Calculated properties

Rh_Ti in tetragonal lead titanate (space group #99) was studied in DD-RSH-CAM (remark: less sure for a partly filled d or f shell; a charge may not be stable), where its transition level above valence band (+3/+1) equals 0.15 eV and its transition level below conduction band (+3/+1) equals 3.71 eV.

Within r²SCAN+rVV10 with HSE06 band edges, Si on S's site in stibnite Sb2S3 (space group Pnma) (on the 4c site with 3 Sb neighbours at a mean 2.75 Å) is found to have a transition level above valence band (+4/0) of 1.18 eV, a transition level below conduction band (+4/0) of 0.65 eV, a transition level above valence band (0/-2) of 1.28 eV and a transition level below conduction band (0/-2) of 0.55 eV.

Ni_Al in Al8SbAs7 (space group #216) (ordered alloy, 16e site, first shell of 3 As and 1 Sb atoms, mean neighbour distance 2.49 Å) was studied in r²SCAN with HSE06 band edges (remark: less sure for a partly filled d or f shell; this method missed its lab check), where its transition level above valence band (+1/0) equals 0.14 eV, its transition level below conduction band (+1/0) equals 1.52 eV, its transition level above valence band (0/-1) equals 0.76 eV and its transition level below conduction band (0/-1) equals 0.90 eV.

Within r2SCAN, an extra Sn atom in phosphosilicate glass with one P to eight Si (mean over cells' lowest sites) (remark: not checked against measurements; the glass is a bond-switching model; charge or spin leaves the guest in some cells; inside a band) is found to have a transition level above valence band (+3/+2) of -1.21 eV.

Within DD-r²SCAN, the Sc_Si–V_Si complex in 4H-silicon carbide (one Si(h) and one Si(k) site, total magnetic moment 2 μB in charge state -1 and 3 μB in charge state -2, metastable configuration for charge -1) (remark: the same atoms are lower as another defect; may be a broken-symmetry spin state; the spin is unsure; the pair isn't bound at some charges) is found to have a transition level above valence band (-1/-2) of 1.87 eV and a transition level below conduction band (-1/-2) of 1.64 eV.

Co_Hf in HZO (HfZrO4) (space group #65) was studied in r²SCAN with HSE06 band edges (remark: less sure for a partly filled d or f shell; a charge may not be stable; the host's gap may be too narrow; this method missed its lab check), where its transition level above valence band (+2/+1) equals 0.66 eV, its transition level below conduction band (+2/+1) equals 4.63 eV, its transition level above valence band (+1/0) equals 0.75 eV and its transition level below conduction band (+1/0) equals 4.55 eV.

the in-layer Mo interstitial defect in free-standing ML 2H-WS2 was studied in r²SCAN+rVV10+SOC (remark: the same atoms are lower as another defect; such values missed their lab check), where its transition level above valence band (+1/0) equals -0.11 eV, its transition level below conduction band (+1/0) equals 1.82 eV, its transition level relative to the vacuum level (+1/0) equals -5.84 eV, its transition level above valence band (0/-1) equals 1.89 eV, its transition level below conduction band (0/-1) equals -0.18 eV and its transition level relative to the vacuum level (0/-1) equals -3.83 eV.

Rh_Ge in cristobalite-like germanium diselenide (space group #122) was studied in r²SCAN+rVV10 with HSE06 band edges (remark: less sure for a partly filled d or f shell), where its transition level above valence band (+1/0) equals 0.57 eV, its transition level below conduction band (+1/0) equals 1.81 eV, its transition level above valence band (0/-1) equals 1.10 eV, its transition level below conduction band (0/-1) equals 1.27 eV, its transition level above valence band (-1/-3) equals 1.93 eV and its transition level below conduction band (-1/-3) equals 0.45 eV.

Within HSE06, Sn_As in gallium arsenide (GaAs) (total spin moment of 1 μB in the 0 charge state and 0 μB in the -1 charge state) is found to have a transition level above valence band (0/-1) of 0.23 eV and a transition level below conduction band (0/-1) of 1.12 eV. As measured, GaAs (F-43m) has a defect level above the valence band of 0.18 eV (for Sn, acceptor, probably Sn on As site, LPE material, approximate). As measured, GaAs (zincblende, F-43m) has a defect level above the valence band of 0.17 eV (for Sn, acceptor).

Within rev-vdW-DF2, vacancy–substitutional complex V_Se–Y_Mo in a freestanding 2H-MoSe2 sheet (remark: such values missed their lab check) is found to have a transition level above valence band (+1/0) of -0.10 eV, a transition level below conduction band (+1/0) of 1.59 eV, a transition level relative to the vacuum level (+1/0) of -5.63 eV, a transition level above valence band (0/-1) of 0.64 eV, a transition level below conduction band (0/-1) of 0.85 eV and a transition level relative to the vacuum level (0/-1) of -4.89 eV.

Within r2SCAN, Y on Al's site next to interstitial O in alpha-Al2O3 (space group R-3c) (in its lowest form at each charge) (remark: one charge would lose its carrier to a band; not checked against measurements) is found to have a transition level above valence band (+2/+1) of -0.36 eV, a pressure coefficient of the transition level's height above the valence band (+2/+1) of -15 meV/GPa and a pressure coefficient of the transition level's depth below the conduction band (+2/+1) of 65 meV/GPa.

Within r²SCAN+rVV10+SOC, CO occupying one S site in an unsupported 1T-phase SnS2 monolayer (remark: such values missed their lab check) is found to have a transition level above valence band (+1/0) of 0.93 eV, a transition level below conduction band (+1/0) of 1.02 eV, a transition level relative to the vacuum level (+1/0) of -6.18 eV, a transition level above valence band (0/-1) of 2.11 eV, a transition level below conduction band (0/-1) of -0.15 eV and a transition level relative to the vacuum level (0/-1) of -5.00 eV.

Within PBEsol on r²SCAN geometries, an extra Pb atom in organosilicate glass (SiCOH) whose bridges are one-quarter CH2 (lowest-energy site per supercell, averaged over supercells) (remark: not checked against measurements; the glass is a bond-switching model) is found to have a transition level above valence band (+2/+1) of 1.62 eV and a transition level above valence band (+1/0) of 2.19 eV.

oxygen interstitial defect in amorphous In-Ga-Zn oxide of metal composition In:Ga:Zn = 2:1:1 (site hosting a peroxo group at defect charge 0, one O bound to two In (2.25, 2.34 Å) and the other to three In (2.23, 2.29, 2.30 Å)) was studied in r2SCAN (remark: a learned potential made the glass; not checked against measurements, and a related check on crystals missed; one site in one model; includes a lasting rearrangement of the glass), where its transition level above valence band (0/-2) equals 0.39 eV.

Within r²SCAN with HSE06 band edges, Rh_Zr in polar orthorhombic zirconia (remark: less sure for a partly filled d or f shell; an unsure finite-size correction; the host's gap may be too narrow) is found to have a transition level above valence band (-3/-5) of 4.62 eV and a transition level below conduction band (-3/-5) of 0.88 eV.

The Bi_Ge–S_Ge complex in germanium (Ge) (total spin moment of 0 μB in the +1 charge state and 1 μB in the 0 charge state) was studied in HISS (remark: it has rearranged away from the named sites; one charge is never the lowest (negative U); this method missed its lab check), where its transition level above valence band (+1/0) equals 0.91 eV and its transition level below conduction band (+1/0) equals 0.15 eV.

Bi_B in Al7BN8 (space group #8) (ordered alloy) was studied in DD-RSH-CAM (remark: spin-orbit coupling matters here, and is left out), where its transition level above valence band (+2/+1) equals 2.08 eV, its transition level below conduction band (+2/+1) equals 3.81 eV, its transition level above valence band (+1/0) equals 2.59 eV, its transition level below conduction band (+1/0) equals 3.30 eV, its transition level above valence band (0/-2) equals 4.66 eV and its transition level below conduction band (0/-2) equals 1.24 eV.

Within G₀W₀@r²SCAN + r²SCAN relaxation energies, K on Te's site in alpha-TeO2 (space group P41212) (remark: the host's gap may be too narrow; the carriers probably lie mostly on the host's atoms; not converged with the cell's size; not checked against measurements) is found to have a transition level above valence band (-1/-3) of 1.72 eV.

Within DD-RSH-CAM + a hydrogenic model with r²SCAN's band mass, interstitial Zn in rhombohedral Bi2Se3 (space group R-3m) (remark: a lower state may be missing; spin-orbit coupling matters here, and is left out; this method missed its lab check) is found to have a transition level above valence band (+2/+1) of 0.75 eV, a transition level below conduction band (+2/+1) of 0.00 eV, a transition level above valence band (+1/0) of 0.75 eV and a transition level below conduction band (+1/0) of 0.00 eV.

As_Ga in CuAu-I ordered GaInAs2 (total spin moment of 1 μB in the +1 charge state and 0 μB in the 0 charge state) was studied in HSE06, where its transition level above valence band (+1/0) equals 0.56 eV and its transition level below conduction band (+1/0) equals 0.06 eV.

Pb_Ga in gallium aluminum phosphide (Ga3AlP4) (space group #215) (ordered alloy) was studied in DD-RSH-CAM (remark: spin-orbit coupling matters here, and is left out; this method missed its lab check), where its transition level above valence band (+1/0) equals 1.82 eV, its transition level below conduction band (+1/0) equals 0.56 eV, its transition level above valence band (0/-1) equals 2.13 eV and its transition level below conduction band (0/-1) equals 0.24 eV.

B_i in indium aluminum phosphide (InAl3P4) (space group #215) (ordered alloy) was studied in DD-RSH-CAM (remark: a lower state may be missing; a charge may not be stable; this method missed its lab check), where its transition level above valence band (+1/0) equals 1.82 eV, its transition level below conduction band (+1/0) equals 0.73 eV, its transition level above valence band (0/-1) equals 2.00 eV and its transition level below conduction band (0/-1) equals 0.55 eV.

atomic fluorine adsorbed on suspended monolayer 2H-MoS2 subjected to 2% equibiaxial tension was studied in rev-vdW-DF2 (remark: such values missed their lab check), where its transition level above valence band (+1/0) equals 0.41 eV, its transition level below conduction band (+1/0) equals 0.90 eV, its transition level relative to the vacuum level (+1/0) equals -5.64 eV, its transition level above valence band (0/-1) equals 0.89 eV, its transition level below conduction band (0/-1) equals 0.42 eV and its transition level relative to the vacuum level (0/-1) equals -5.17 eV.

Within r²SCAN+rVV10 with HSE06 band edges + a hydrogenic model with r²SCAN's band mass, interstitial Ag in zinc-blende GaSb (space group F-43m) (remark: an unsure finite-size correction; a lower state may be missing; spin-orbit coupling matters here, and is left out; less sure for a partly filled d or f shell) is found to have a transition level above valence band (+1/0) of 0.88 eV and a transition level below conduction band (+1/0) of 0.00 eV.